Computed values

DFT (PBE) gives LiFeC$_2$O$_6$ in #155 a largest spin moment on one atom of 4.023 μB.
HSE03 predicts that CaMnAsBi in #139 ((001) biaxial strain, ε$_∥$ = +4.5%, ε$_⊥$ = 0) has a largest spin moment on one atom of 4.217 μB.